| compound | space group | method | mean radius of the first coordination shell around the mercury site [Å] |
|---|---|---|---|
| Hg3TeS2 | C2 | DFT (r2SCAN) | 2.867 |